When β-Si₃N₄ (biaxially strained by -0.75% in the (0001) plane) is calculated with HSE06@PBE, the computed electronic band gap is 5.59 eV. As measured, unstrained Si3N4 (amorphous) has a band gap of 5.0 eV (298 K).

When Zn₂STe (R3m) (+2.25% axial strain along [0001] at fixed cross-section) is calculated with Stillinger-Weber (force field), the energy relative to the unstrained structure is 4.639 meV/atom and the uniaxial normal stress (compression negative) is 2.688 GPa.

We ran MACE-MPA-0 (machine-learned potential) on B1 SrTe (biaxially strained by -1.6% in the (001) plane) (remark: without LO-TO splitting) and found that its highest Γ-point phonon frequency is 123 1/cm.

We ran DFT (PBE) on Li₂N₂S₃O₃ (C2) (+2% axial strain along [100] at fixed cross-section) and found that its computed E_g^dir is 1.118 eV.

We ran HSE06@PBE on Li6Hf2O7 (C2/c) (-1.5% biaxial strain in the (001) plane) and found that its computed electronic band gap is 5.96 eV.

When GeMo2SnTe6 (R3) (-1.5% biaxial strain in the (0001) plane) is calculated with rev-vdW-DF2, the volume per atom is 28.8 Å³ per atom.

We ran MS2 on InAlP2 (P-4m2) (+0.5% uniaxial strain along [110]) and found that its volume per atom is 22.9 Å³ per atom.

When Fe₄STe₃ (Pmm2) ((100) plane strained biaxially by +2%, remaining dimensions unchanged) is calculated with BLYP (remark: doubtful: it relaxed to a cell whose proportions differ from the given one's by over 8%), the electronic density of states near the Fermi level (within about 0.2 eV) is 0.882 states/eV per atom, the spin polarisation of the electronic states near the Fermi level is -9.68 %, the largest local magnetic moment (spin contribution) is 2.817 Bohr magnetons, the energy relative to the unstrained structure is 18.19 meV/atom and the ⟨σ_∥⟩ (tension positive) is 1.579 GPa.

When ScGa₂AlO₆ (R3) is calculated with HSE06 hybrid DFT, the computed electronic band gap is 5.53 eV.

We ran vdW-DF-cx on FeZnO₂ (P6̄m2) (lattice parameters set to MnZnO₂ values) and found that its magnetization M is 1.02 μ_B/atom.

We ran DFT (PBEsol) on Fe₂OSe (Cmmm) ((001) plane strained biaxially by +2%, remaining dimensions unchanged) and found that its magnetization M is 0.00 μ_B/atom.

When RuNi₃GeSi₃ (R3) is calculated with MACE-MPA-0 (machine-learned potential), the single-crystal elastic constant C44 is 69.27 GPa, the Poisson's ratio (Voigt–Reuss–Hill average) is 0.336, the isotropic aggregate V_P is 6.016 km/s, the transverse acoustic velocity v_T in polycrystalline form is 2.992 km/s and the Debye temperature (elastic) is 435.4 K.